Simulation summary

| compound | symmetry | case | theory | remark | result | experiment |
|---|---|---|---|---|---|---|
| GaB3N2P2 | P-6m2 | - | GFN1-xTB (tight binding) | doubtful: the gap is so narrow that the bands may be inverted | hole mass (harmonic mean over directions) 0.245 m_e | - |
| MgZnHgTe3 | Imm2, No. 44 | biaxially strained by +1% in the (001) plane | SCAN | - | hole mass (harmonic mean over directions) 0.197 m_e | - |
| InGa2AlO6 | R3, No. 146 | biaxially strained by -2.4% in the (0001) plane | GGA-PBEsol | doubtful | hole mass (harmonic mean over directions) 2.511 m_e | - |
| YSc2AlN4 | I-4m2, No. 119 | - | GGA-PBE | - | hole mass (harmonic mean over directions) 0.348 m_e | - |
| Hf2ZrTiO8 | I-42m, No. 121 | -1.6% uniaxial strain parallel to [100] | GGA-PBE | - | hole mass (harmonic mean over directions) 1.701 m_e; energy relative to the unstrained cell 1.903 meV/atom; uniaxial stress, positive in tension -3.556 GPa | - |
| InGa2P3 | Imm2, No. 44 | at a pressure of 1 GPa | GGA-PBEsol | - | hole mass (harmonic mean over directions) 0.191 m_e; shear modulus (Hill average) 44.72 GPa; Young's modulus (Hill average) 113.6 GPa; Poisson's ratio (Hill average) 0.270; longitudinal speed of sound in a polycrystal 5.634 km/s | - |
| anatase TiO2 | - | biaxially strained by -1% in the (110) plane | GGA-PBEsol | doubtful | hole mass (harmonic mean over directions) 1.384 m_e | unstrained TiO2 (anatase, I41/amd): hole mass = 0.8 m_e (298 K) |
| Ga2S2Te | I41md, No. 109 | biaxially strained by +1.2% in the (001) plane | r2SCAN+D3(BJ) | doubtful | hole mass (harmonic mean over directions) 1.787 m_e | - |
| Ge2SSe | P21/m, No. 11 | sheared by +1.5% between the [100] and [010] axes | rev-vdW-DF2 | - | hole mass (harmonic mean over directions) 0.474 m_e; energy relative to the unstrained cell 0.655 meV/atom; shear stress 0.645 GPa | - |
| Sr3NCl3 | Pm-3m, No. 221 | - | RPBE+D3 | - | hole mass (harmonic mean over directions) 0.554 m_e | - |
| 14H-SiC | - | biaxially strained by -1.2% in the (0001) plane | GGA-PBE | - | hole mass (harmonic mean over directions) 0.750 m_e | unstrained SiC (α, P63mc): hole mass = 1 m_e (weighted average) |
| InGaAl2P4 | R3m | +0.75% uniaxial strain along [0001] | LDA | - | hole mass (harmonic mean over directions) 0.331 m_e | - |
| GeSi2O6 | C2, No. 5 | +1.2% uniaxial strain parallel to [001] | GGA-PBE | doubtful | hole mass (harmonic mean over directions) 3.431 m_e | - |
| Sb2S3 | - | 2D sheet, biaxial strain ε_∥ = +1.5% | optB88-vdW | - | hole mass (harmonic mean over directions) 1.967 m_e | - |
| SbTaCl8 | P2, No. 3 | - | GGA-PBE | - | hole mass (harmonic mean over directions) 1.828 m_e | - |
| zinc-blende HfC | - | - | GGA-PBE | - | hole mass (harmonic mean over directions) 0.707 m_e | - |
| In2GaAlSe6 | Cm, No. 8 | - | GGA-PBE | - | hole mass (harmonic mean over directions) 0.702 m_e | - |
| zinc-blende InP | F-43m, No. 216 | -1% uniaxial strain parallel to [111] | r2SCAN+rVV10 | - | hole mass (harmonic mean over directions) 0.176 m_e | unstrained InP (F-43m): hole mass = 0.56 m_e (300 K) |
| Mo2S3Se | - | 2D sheet, uniaxially strained by +1.5% along a shortest lattice vector | GFN1-xTB (tight binding) | - | hole mass (harmonic mean over directions) 1.257 m_e; energy relative to the unstrained cell 1.644 meV/atom; uniaxial stress, positive in tension 1.096 N/m | - |
| Tl3ClBr2 | P-6m2, No. 187 | biaxially strained by +2.4% in the (0001) plane | GGA-PBE | - | hole mass (harmonic mean over directions) 0.454 m_e; energy relative to the unstrained cell 2.647 meV/atom; mean in-plane stress, positive in tension 0.504 GPa | - |
| ScGe2SbTe5 | P3m1 | - | rev-vdW-DF2 | - | hole mass (harmonic mean over directions) 0.131 m_e | - |
| baddeleyite-type NbNO | P21/c, No. 14 | biaxially strained by +3% in the (001) plane | GGA-PBEsol | doubtful | hole mass (harmonic mean over directions) 1.142 m_e; energy relative to the unstrained cell 26.79 meV/atom | - |
| ceria (CeO2) | Fm-3m | +2% biaxial strain in the (111) plane | GGA-PBEsol | doubtful | hole mass (harmonic mean over directions) 1.390 m_e | - |
| SnGe4SeTe4 | Cm | -1% biaxial strain in the (010) plane | GGA-PBEsol | doubtful: the gap is so narrow that the bands may be inverted | hole mass (harmonic mean over directions) 0.059 m_e | - |